DFT results

| Formula | Symmetry | System | Method | Remark | Result |
|---|---|---|---|---|---|
| Sb2Te3 (antimony tritelluride) | - | recoiling Te atom, tetradymite structure, bonded to 3 Sb, 140-atom cell at 0 K, at r2SCAN+rVV10's lattice, kicked along [0.93 -1 0.07 -0.01], 36° from pointing at a bonded neighbour, on a line that passes 1.8 Å from the Sb atom 2.4 Å ahead, one trajectory after a recoil of 8.29 eV | r²SCAN molecular dynamics | - | recoil atom kinetic energy after 8.04 fs 8.13 eV; recoil atom kinetic energy after 11.25 fs 7.96 eV; recoil atom kinetic energy after 17.79 fs 7.38 eV; recoil atom kinetic energy after 24.63 fs 6.43 eV; recoil atom kinetic energy after 36.03 fs 4.60 eV; recoil atom kinetic energy after 54.51 fs 3.24 eV |
| InGaZnO4 (IGZO) | - | recoiling O atom, layered, Ga/Zn-ordered structure, axes b < a < c, bonded to 3 In and 1 Zn, 182-atom cell at 0 K, kicked about 3° off [001], 60° from pointing at a bonded neighbour, on a line that passes 1.7 Å from the Zn atom 4.1 Å ahead, one trajectory after a recoil of 14.3 eV | r²SCAN molecular dynamics | may be off, as a trajectory didn't conserve energy well | recoil atom kinetic energy after 2.57 fs 13.56 eV; recoil atom kinetic energy after 4.29 fs 12.51 eV; recoil atom kinetic energy after 6.03 fs 11.29 eV; recoil atom kinetic energy after 8.78 fs 9.43 eV; recoil atom kinetic energy after 12.82 fs 7.21 eV; recoil atom kinetic energy after 18.65 fs 4.78 eV |
| HfO2 | - | recoiling Hf atom, monoclinic baddeleyite structure, axes a < b < c, β = 99°, bonded to 7 O, 192-atom cell at 0 K, kicked about 3° off the line of one of its bonds, towards that neighbour, 3° from pointing at a bonded neighbour, 112° from the c axis, on a line that passes 0.2 Å from the O atom 2.0 Å ahead, one trajectory after a recoil of 51.4 eV | r²SCAN molecular dynamics | - | recoil atom kinetic energy after 8.86 fs 41.86 eV; recoil atom kinetic energy after 13.08 fs 32.96 eV; recoil atom kinetic energy after 18.78 fs 26.33 eV; recoil atom kinetic energy after 27.5 fs 18.00 eV; recoil atom kinetic energy after 41.27 fs 7.63 eV; recoil atom kinetic energy after 62.6 fs 2.68 eV |
| GaP (gallium(III) phosphide) | F-43m | recoiling Ga atom, bonded to 4 P, 144-atom cell at 0 K, kicked along [1 1 0.17], 28° from pointing at a bonded neighbour, on a line that passes 0.5 Å from the Ga atom 3.8 Å ahead, one trajectory after a recoil of 35.7 eV | r²SCAN molecular dynamics | - | recoil atom kinetic energy after 57.6 fs 3.07 eV; recoil atom kinetic energy after 86.4 fs 1.93 eV; recoil atom kinetic energy after 130.55 fs 0.62 eV; recoil atom kinetic energy after 194.48 fs 0.26 eV; recoil atom kinetic energy after 291.74 fs 0.46 eV; recoil atom kinetic energy after 434.2 fs 1.15 eV |